Calculated properties

Q: What does RPBE-D3//r²SCAN+rVV10 give for CO₂ on an isolated monolayer of WSe₂ (coverage 0.66 × 10¹⁴ cm⁻², molecular state) (remark: not checked against measurements)?
A: The adsorption energy (negative if bound) is -0.19 eV.